First-principles data

Ir3Ti5 (Im-3m)
functional: mBEEF
volume: 14.7 Å³/atom